According to r2SCAN+U, MnV2O5 [C2/c] has a net magnetic moment μ of 0.9 μB per atom.